Calculated properties

* NaCl-type sodium hydride: DFT-PBE effective mass of electrons 0.48 m_e
* AsO6Sb3 (space group P21): PBE+D3 effective mass of electrons 1.07 m_e
* 1T-SSeSn, nanosheet, layer count 2: DFT (r2SCAN) effective mass of electrons 0.34 m_e
* CaGeHfO6Sr (space group F-43m): DFT-PBE effective mass of electrons 0.36 m_e
* ordered SrHf0.5Zr0.5S2O (space group C2/m): BLYP effective mass of electrons 0.32 m_e
* ordered In0.5GaAl0.5O3 (space group Cm): DFT-PBE effective mass of electrons 0.25 m_e
* ordered Sn0.5Ge0.25Si0.25O2 (space group P2/m): BLYP effective mass of electrons 0.25 m_e
* ordered CsCd0.5Hg0.5F3 (space group Fm-3m): DFT-PBE effective mass of electrons 0.40 m_e